Simulation summary

a mean-field microkinetic model on RPBE//rev-vdW-DF2 (worse than guessing on published processes) predicts that the CpRh(CO)2/purge/O₂/purge/H₂/purge sequence for thermal ALD of Rh on Rh(111) (doses: 10 Pa for 2 s then 100 Pa for 10 s then 100 Pa for 10 s, with 5 s purges) (remark: this model missed its lab check; the model has no sink for the precursor's carbon, so any that stays limits growth; no growth of Rh; that may be false, as this functional puts deposition too far uphill; not yet steady) has a net growth per cycle (GPC) of Rh at 100 °C of 0.020 atoms/nm².

a mean-field microkinetic model on RPBE//rev-vdW-DF2 (worse than guessing on published processes) gives thermally driven atomic layer deposition of RhSi on RhSi(011) (MnP prototype, b < a < c, Si termination) with the Rh(CH₂CHCH₂)(CO)₂ half-cycle followed by the Si₃H₈ half-cycle (doses: 10 Pa for 2 s then 100 Pa for 10 s, with 5 s purges) (remark: this model missed its lab check; growth from the precursor alone may be false; the model has no sink for the precursor's carbon, so any that stays limits growth; no growth of RhSi, with solid C favoured; that may be false, as this functional puts deposition too far uphill; not yet steady) a net growth per cycle (GPC) of Rh at 100 °C of 0.048 atoms/nm² and a net growth per cycle (GPC) of Si at 100 °C of 0.048 atoms/nm².